Simulation summary

* orthorhombic Ag2InCl5 (#63): SevenNet-0 (machine-learned potential) compression modulus 18 GPa
* tetragonal Ta2WMo5 (#139): hybrid DFT (HSE06) compression modulus 275 GPa
* orthorhombic BaFePtP2 (#22): DFT (PBEsol) compression modulus 74 GPa
* trigonal Tl2Se (#164): MACE-MPA-0 (machine-learned potential) compression modulus 13 GPa
* orthorhombic CoPtAgCu (#25), at the lattice parameters of CoNiAgCu: DFT (r2SCAN) compression modulus 280 GPa
* cubic BaSrAgSb (#216): DFT (PBEsol) compression modulus 35 GPa
* hexagonal Mg4IrAuIn2 (#187): hybrid DFT (HSE06) compression modulus 81 GPa
* hexagonal BaPb5 (#191): MACE-MPA-0 (machine-learned potential) compression modulus 29 GPa
* monoclinic BaCaFeN2 (#12): PET-OMat-S (machine-learned potential) compression modulus 50 GPa
* TiMo3V2N6 (P3m1): PET-OMat-S (machine-learned potential) compression modulus 320 GPa
* rhombohedral Cd2InSbO6 (#146), at the lattice parameters of Mg2InSbO6: DFT (r2SCAN) compression modulus 289 GPa
* orthorhombic Ca4N2Se (#63): SevenNet-0 (machine-learned potential) compression modulus 60 GPa
* cubic Ti7FeN2 (#225): DFT (PBEsol) (remark: not the ground state) compression modulus 174 GPa
* orthorhombic RbCuMgS2 (#67): DFT (PBEsol) compression modulus 26 GPa
* trigonal VPtSe2Te2 (#164), at the lattice parameters of TaPtSe2Te2: r2SCAN+rVV10 compression modulus 26 GPa
* monoclinic Ag7Ni (#12): EAM (force field) compression modulus 109 GPa
* trigonal NiAgAu2In2 (#156): DFT (PBEsol) compression modulus 117 GPa
* A15 Fe (Pm-3n): hybrid DFT (HSE06) compression modulus 146 GPa [measured: Fe (Im-3m): bulk modulus 168 GPa (293 K)]
* cubic Nb4Mn4Ni4GaSi3 (#215): DFT (PBEsol) compression modulus 219 GPa
* orthorhombic V5CrMn6 (#71): MACE-MPA-0 (machine-learned potential) compression modulus 222 GPa
* Ge2Se5 (C2/m): PET-OMat-S (machine-learned potential) compression modulus 15 GPa
* orthorhombic CrPt (#51): PET-OMat-S (machine-learned potential) (remark: not the ground state) compression modulus 225 GPa
* Mg2Zn2Se3Te (P3m1), on the lattice of Cd2Zn2Se3Te: DFT (PBEsol) compression modulus 44 GPa
* tetragonal BeSc2SiN4 (#121): hybrid DFT (HSE06) compression modulus 169 GPa